NiAgCu2Al6 (space group Cm), neutral vacancy on the Al sublattice (site 4 of 6), 30-atom cell, from the pure elements / PET-OMat-S (machine-learned potential) / formation enthalpy: 0.88 eV
W3MoGe4Si4 (space group P4mm), neutral vacancy on the Ge sublattice (next to 1 Ge, 4 Si and 5 W), 48-atom cell, from the pure elements / PBEsol / formation enthalpy: 1.96 eV
Ba6RhSb2 (space group P31m), neutral N interstitial, 27-atom cell, from the pure elements / PET-OMAD-S (machine-learned potential) / formation enthalpy: -1.30 eV
Nb6Mo5Co (space group C2/m), neutral Mo vacancy (site 2 of 3), 24-atom cell, from the pure elements / r2SCAN+rVV10 (remark: doubtful: it includes the strain energy of another functional's geometry) / formation enthalpy: 3.15 eV
Fr2AsP2 (space group Fmmm), neutral P antisite on the As site, 30-atom cell, from the pure elements / r2SCAN / formation enthalpy: -0.09 eV
Hf2TiVO8 (space group Pmmm), neutral vacancy on the O sublattice (next to 2 Hf and 1 V), 36-atom cell, from the pure elements / PBEsol / formation enthalpy: 5.30 eV
La10Ge3As3 (space group P31m), neutral H interstitial, 48-atom cell, from the pure elements / r2SCAN+SOC (remark: doubtful: it includes the strain energy of another functional's geometry) / formation enthalpy: -1.11 eV
Sr8AsP5 (space group I-4), neutral vacancy on the P sublattice (site 2 of 2), 28-atom cell, from the pure elements / PET-MAD-S 1.6 (machine-learned potential) / formation enthalpy: 0.05 eV
Rb2Sn2O3 (space group R-3m), neutral vacancy on the Sn sublattice, 28-atom cell, from the pure elements / LDA (remark: doubtful: it includes the strain energy of another functional's geometry) / formation enthalpy: 4.55 eV
Zr2NbPt9 (space group P4/mmm), neutral vacancy on the Pt sublattice (site 3 of 4), 24-atom cell, from the pure elements / PBEsol / formation enthalpy: 2.31 eV
V2SiN2S2 (space group P-6m2), neutral Si antisite on the S site, 28-atom cell, from the pure elements / PET-OMat-S (machine-learned potential) / formation enthalpy: 2.36 eV
Mg2CdZn5O8 (space group R3m), neutral Mg antisite on the Zn site (site 2 of 5), 48-atom cell, from the pure elements / PET-OMat-S (machine-learned potential) / formation enthalpy: -2.35 eV